Simulation summary

DFT-r2SCAN predicts that tetragonal HfMo6Nb (P4/mmm, No. 123) has a phonon-induced electrical resistivity parallel to the basal plane at 300 K of 6.612 micro-ohm cm, a phonon resistivity ρph parallel to c at T = 300 K of 6.403 micro-ohm cm, a dimensionless electron–phonon coupling λel-ph of 0.321 and an electronic mean free path at T = 300 K of 12.48 nm.
DFT-r2SCAN gives tetragonal Ir2NbRu (P4/mmm, No. 123) a phonon-induced electrical resistivity parallel to the basal plane at 300 K of 10.68 micro-ohm cm, a phonon resistivity ρph parallel to c at T = 300 K of 9.250 micro-ohm cm, a dimensionless electron–phonon coupling λel-ph of 0.380 and an electronic mean free path at T = 300 K of 10.40 nm.
DFT-r2SCAN gives TaMoN2 (P321) a phonon-induced electrical resistivity parallel to the basal plane at 300 K of 170.7 micro-ohm cm, a phonon resistivity ρph parallel to c at T = 300 K of 109.8 micro-ohm cm, a dimensionless electron–phonon coupling λel-ph of 0.957 and an electronic mean free path at T = 300 K of 1.528 nm.
DFT-r2SCAN predicts that tetragonal P2YZr (P4/mmm, No. 123) has a phonon-induced electrical resistivity parallel to the basal plane at 300 K of 33.47 micro-ohm cm, a phonon resistivity ρph parallel to c at T = 300 K of 19.23 micro-ohm cm, a dimensionless electron–phonon coupling λel-ph of 0.526 and an electronic mean free path at T = 300 K of 6.047 nm.
DFT-r2SCAN predicts that hexagonal Ag5Ba (P6/mmm, No. 191) has a phonon-induced electrical resistivity parallel to the basal plane at 300 K of 36.21 micro-ohm cm, a phonon resistivity ρph parallel to c at T = 300 K of 12.14 micro-ohm cm, a dimensionless electron–phonon coupling λel-ph of 0.535 and an electronic mean free path at T = 300 K of 7.421 nm.
DFT-r2SCAN gives tetragonal Ir2Sc3Zn (P4/mmm, No. 123) a phonon-induced electrical resistivity parallel to the basal plane at 300 K of 16.17 micro-ohm cm, a phonon resistivity ρph parallel to c at T = 300 K of 9.214 micro-ohm cm, a dimensionless electron–phonon coupling λel-ph of 0.192 and an electronic mean free path at T = 300 K of 22.44 nm.
DFT-r2SCAN predicts that Ti3C2 (P-3m1) has a phonon-induced electrical resistivity parallel to the basal plane at 300 K of 33.33 micro-ohm cm, a phonon resistivity ρph parallel to c at T = 300 K of 94.63 micro-ohm cm, a dimensionless electron–phonon coupling λel-ph of 0.608 and an electronic mean free path at T = 300 K of 4.908 nm.
DFT-PBEsol gives anti-CdI2-type tantalum hemicarbide a phonon-induced electrical resistivity parallel to the basal plane at 300 K of 15.85 micro-ohm cm, a phonon resistivity ρph parallel to c at T = 300 K of 12.82 micro-ohm cm, a dimensionless electron–phonon coupling λel-ph of 0.180 and an electronic mean free path at T = 300 K of 17.55 nm. In the lab, it shows a resistivity of 49 μΩ cm (293 K).